Calculated properties

crystal; system; functional; remark; result
gas-phase reaction TiCp(NMe2)3 + H2 → TiCpH(NMe2)2 + HNMe2; -; PBE0-D3(BJ); not checked against measurements; "ΔH‡ (298 K), one step, relative to separated reactants 111.1 kJ/mol; entropic term ΔS‡ of the one-step barrier at 298 K and 1 bar, measured from separated reactants -138 J/(mol K)"
TaSi2(10-12) slab with one P atom substituted at the Ta site 1.2 Å below its Si-terminated surface; P relaxes off the site; rev-vdW-DF2; "this method missed its lab check on pure metals; metastable, as the impurity lies lower away from the site"; substitutional incorporation energy (P source: gaseous PH3 minus 3/2 H2, Ta sink: crystalline Ta) 1.91 eV
β-silicon nitride; pair made of carbon on the nitrogen site and the oxygen interstitial, charge 0, spin 1/2, on the N site with 3 Si at a mean 1.74 Å, about Cs symmetry, nucleus: Si with 3 N at 1.72 to 1.73 Å and 1 C at 1.89 Å, 2.54 Å from the atom with the most spin, mean of 2 alike; PBEsol on HSE06 geometries; -; local spin population from Voronoi analysis 0.051 electrons
the gas-phase dissociative electron attachment e⁻ + HfCl3I → HfCl3⁻ + I; -; r²SCAN-D4//ωB97X-D3(BJ); not checked against measurements; thermochemical onset at 0 K 2.60 eV